DFT (r2SCAN) predicts that trigonal BaIn2O2S2 (P-3m1) has a net magnetic moment of 0.00 μB per atom.